DFT results

According to GW (G0W0 from r²SCAN), Al6O12Te (space group R-3) has a computed minimum direct band gap of 6.402 eV. According to r²SCAN, KICl2 (space group C2/c) has an E_f of -1.30 eV atom⁻¹.